Crystal & Symmetry & Theory & net spin moment [μB/atom] \\
\hline
HfMn2Hg3 & P4/mmm & r²SCAN & 0.0 \\